Simulation summary

Q: What does r²SCAN give for Al_Zn in hexagonal Ti₂ZnN (space group P6₃/mmc, No. 194) (sublattice concentration 1/8)?
A: The density of states within about 0.4 eV of the Fermi level is 0.470 states/eV per atom.

Q: What does TASK give for monoclinic Sc₅AsTe₅ (space group C2/m, No. 12)?
A: The density of states within about 0.4 eV of the Fermi level is 0.375 states/eV per atom.

Task: estimate the HSE result for Ge_Pd⁰ (site 1 of 3) in tetragonal Ca₂ScPd₄Ge₃ (space group P4̄m2, No. 115) (30 atoms per supercell).
Answer: density of states within about 0.4 eV of the Fermi level 0.423 states/eV per atom

Q: What does BEEF-vdW give for Hf_Ta⁰ (site 3 of 3) in trigonal HfTa₃Nb₂N₆ (space group P3m1, No. 156) (48 atoms per supercell)?
A: The density of states within about 0.4 eV of the Fermi level is 0.233 states/eV per atom.

Task: estimate the GGA-PBEsol result for V_Ni⁰ in C15 GdNi₂ (24 atoms per supercell).
Answer: density of states within about 0.4 eV of the Fermi level 0.744 states/eV per atom, spin polarisation near the Fermi level -6.09 %, net spin moment of the cell 56.63 μB and largest spin moment on one atom 6.992 μB

Q: What does GGA-PBEsol give for Irᵢ⁰ in tetragonal Ti₂Ir₂Au (space group P4/mbm, No. 127) (30 atoms per supercell)?
A: The density of states within about 0.4 eV of the Fermi level is 0.575 states/eV per atom.

Task: estimate the r²SCAN+rVV10 result for trigonal HfNb₇Al₂C₆ (space group P3m1, No. 156).
Answer: density of states within about 0.4 eV of the Fermi level 0.235 states/eV per atom

Q: What does r²SCAN give for trigonal Np₂TaRh₉ (space group P3̄m1, No. 164)?
A: The density of states within about 0.4 eV of the Fermi level is 1.059 states/eV per atom, the spin polarisation near the Fermi level is 30.79 % and the largest spin moment on one atom is 2.732 μB.

Task: estimate the MS-B86bl result for orthorhombic Co₃PdZr₂Si₄ (space group C222, No. 21).
Answer: density of states within about 0.4 eV of the Fermi level 0.534 states/eV per atom and energy of mixing from Co2ZrSi2 and Pd2ZrSi2 in the I4/mmm structure 29.22 meV/atom

Task: estimate the GGA-PBEsol result for Au_Zn in hexagonal LaZnSi (space group P6̄m2, No. 187) (sublattice concentration 1/8).
Answer: density of states within about 0.4 eV of the Fermi level 0.659 states/eV per atom

Task: estimate the BEEF-vdW result for TiMo3S2Se6 (space group Cm).
Answer: density of states within about 0.4 eV of the Fermi level 0.341 states/eV per atom

Q: What does BEEF-vdW give for W_Al⁰ (site 2 of 5) in trigonal ordered W₀.₅Mo₀.₅Al₅ (space group P312, No. 149) (36 atoms per supercell)?
A: The density of states within about 0.4 eV of the Fermi level is 0.299 states/eV per atom.

Q: What does HSE give for Sn substituting for V in Ta5VCN5 (space group P3m1) (1 in 4)?
A: The density of states within about 0.4 eV of the Fermi level is 0.258 states/eV per atom.

Q: What does r²SCAN+SOC give for orthorhombic NbRu₄CuAl₄ (space group Amm2, No. 38)?
A: The density of states within about 0.4 eV of the Fermi level is 0.311 states/eV per atom.

Task: estimate the HSEsol result for Al_Sn (site 2 of 4) in triclinic Sn₄GeSi₇ (space group P1, No. 1) (sublattice concentration 1/12).
Answer: density of states within about 0.4 eV of the Fermi level 0.047 states/eV per atom

Task: estimate the r²SCAN result for a neutral Al vacancy (site 2 of 3) in TiRh4Al3 (space group P4/mmm) (32-atom cell).
Answer: density of states within about 0.4 eV of the Fermi level 0.351 states/eV per atom